Calculated properties

CrNbCSi (R3m), at 4.5 gigapascals by DFT-PBE => D(E) averaged from about 0.2 eV below to about 0.2 eV above E_F 0.890 states/eV per atom, average Fermi velocity 2.682 10⁵ m/s, spin polarization near the Fermi level -13.58 %, largest atomic spin magnetic moment 0.369 μ_B
Ge3TiO8 (P2/m), on the lattice of Ge3HfO8 by SCAN => calculated bandgap energy 1.52 eV
ordered W0.5Mo0.5S2, sheet, uniaxially strained by +2% along a shortest lattice vector by AM05 => electron affinity (EA) 4.05 eV
RhPtAl2 (P4/mmm) by LAK => D(E) averaged from about 0.2 eV below to about 0.2 eV above E_F 0.381 states/eV per atom, average Fermi velocity 6.447 10⁵ m/s